Calculated properties

[LAK on r²SCAN geometries] amorphous gallium zinc oxide with an atomic Ga:Zn ratio of 1:1, O atom (bonded to 1 Ga and 3 Zn; 3.68 Å from the defect) at an O vacancy with one H 2.2 Å away (charge -1; as H on metal; the missing O was bonded to 1 Ga and 3 Zn; the metals nearest to the vacant site are Ga at 1.5 Å, Zn at 1.7 Å, Zn at 1.8 Å, Zn at 2.0 Å and Ga at 3.3 Å) (remark: such values missed their lab check; a learned potential made the glass; metals trap two of the electrons): electric quadrupole coupling constant C_Q of the O-17 nucleus = 1.71 MHz
[DFT (r2SCAN)] amorphous In-Ga-Zn oxide (In:Ga:Zn = 10:1:1), O atom (bonded to 3 In; 3.57 Å from the defect) at interstitial H (charge -1; as H on metal; nearest metals In at 1.8 Å, In at 2.8 Å, Zn at 2.9 Å, Ga at 3.2 Å and In at 3.2 Å) (remark: not checked against measurements; a learned potential made the glass; usually not the lowest form at this charge; includes a lasting rearrangement of the glass; without the cell's charged background, about 0.2 eV higher per unit of positive charge; with the core hole its sign may differ): initial-state O 1s binding energy relative to the average for oxygen in the defect-free film = -0.11 eV, ΔEB(O 1s, initial state) with respect to the same site in the defect-free cell = 0.31 eV